DFT results

When Pt2CsFr3H4 (space group Amm2) (biaxial ε∥ = +1.5%, (100) plane) is calculated with HISS, the calculated minimum direct energy gap is 2.270 eV, the strain energy Es is 1.181 meV/atom and the ⟨σ∥⟩ (tension positive) is 0.437 GPa.

When Bi4As2Se3 (space group P-3m1) (-3% uniaxial strain along [1-100], other dimensions held) is calculated with optB86b-vdW, the calculated Eg is 0.33 eV.

We ran LDA on Sn2CdPbSe4 (space group Pmmm) and found that its formation enthalpy is -0.47 eV per atom.

When Ti2PtRuSi2 (space group Pmn21) is calculated with r²SCAN, the density of electronic states g(E) within roughly 0.4 eV on either side of the Fermi level is 0.627 states/eV per atom.

When Mn4Ce4SiGe3 (space group I4mm) (5 GPa) is calculated with HSE, the volume per atom is 17.9 Å^3/atom.

We ran HSE on Al2STe2 (space group Imm2) and found that its average electron effective mass is 0.35 mₑ.

When Al2PSb (space group R3m) (-3% biaxial strain in the (10-10) plane) is calculated with HSE, the calculated minimum direct energy gap is 0.854 eV.

When GaAlSrPo4 (space group I222) is calculated with r²SCAN, the volume per atom is 36.3 Å^3/atom.

When GaIn2NaF6 (space group Fm-3m) is calculated with LDA, the Poisson's ratio (Hill) is 0.370, the longitudinal sound speed in the polycrystalline material is 4.001 km s⁻¹, the shear sound speed (polycrystalline) is 1.819 km s⁻¹ and the elastic Debye temperature θD is 254.3 K.

When GdCu2In (space group Fm-3m) is calculated with LDA+U (remark: without LO-TO splitting), the highest-frequency Γ mode without LO–TO splitting is 166 1/cm.

When AlB2N3 (space group I-4m2) (biaxial ε∥ = +0.75%, (110) plane) is calculated with HSE12, the calculated Eg is 4.84 eV.

When AlScN2 (space group P3m1) (+2% biaxial (11-20) strain at constant perpendicular cell length) is calculated with WC, the calculated minimum direct energy gap is 3.022 eV.